DFT results

| Crystal | Symmetry | Case | Method | Result |
|---|---|---|---|---|
| CuCrTe2 | R-3m | at 8 GPa | TM | D(E) averaged from about 0.2 eV below to about 0.2 eV above E_F 0.360 states/eV per atom; ⟨v_F⟩ 5.230 10⁵ m/s; spin polarization ratio near the Fermi energy -32.79 %; highest spin magnetic moment among all atomic sites 2.334 μB |
| RbLiTiF6 | P312 | - | GGA-PBEsol | elastic tensor component C33 39.58 GPa; elastic tensor component C44 13.92 GPa; ν_VRH 0.300; polycrystalline longitudinal elastic wave velocity v_l 3.895 km/s; aggregate shear-wave velocity V_S 2.081 km/s; Debye characteristic temperature from elastic data 275.7 K |
| CoCuAuNi2 | P4mm | - | GGA-PBEsol | atomic volume 12.0 Å^3/atom |
| Co2NiCu2 | R-3m | - | GGA-PBEsol | total magnetic moment per atom 0.77 μB/atom |